* Rb2HgSnTe4 [I-42m]: r²SCAN lattice thermal conductivity along the a axis at 300 K from the Boltzmann transport equation with r2SCAN 0.39 W/m·K, component of the lattice thermal conductivity tensor along b at 300 K (DFT-r2SCAN, BTE) 0.39 W/m·K, κ_L along c at 300 K (r2SCAN-BTE) 0.84 W/m·K, MFP below which phonons contribute 50% of κ_lat at 300 K (r²SCAN, BTE) 12.9 nm, Tr(κ_L)/3 of the isotopically pure material at 300 K (BTE, r2SCAN functional) 0.54 W/m·K, four-phonon scattering fraction for heat-carrying modes at 300 K from the Boltzmann transport equation with r2SCAN 13.2 %